First-principles data

## Li2CeSc2Se6 (space group No. 12)
r²SCAN results
nearest neighbours (Sc–Se): 2.71 Å
nearest neighbours (Li–Se): 2.75 Å
nearest neighbours (Ce–Se): 2.82 Å